tetragonal copper dialuminide (CuAl₂) (#140), substrate-free layer, 1.12 nm thick, parallel to the (101) plane, 18 atomic layers, both faces Al-terminated and cut 0.34 Å above the next Cu layer
functional: r²SCAN
remark: not checked against measurements; partly reconstructed from the ideal cut
formation energy per atom relative to the parent bulk crystal at 0 K: 0.195 eV per atom
surface excess energy based on nominal area at 0 K: 1.22 J m-2

tetragonal yttrium cobalt silicide (YCo₂Si₂) (#139)
functional: r²SCAN + spin-orbit coupling
remark: not checked against measurements
λ: 0.172
electron–phonon transport coupling parameter λtr for current along a: 0.190
transport electron-phonon coupling strength λtr for current along c: 0.196
ωln (log-averaged phonon frequency): 26.8 meV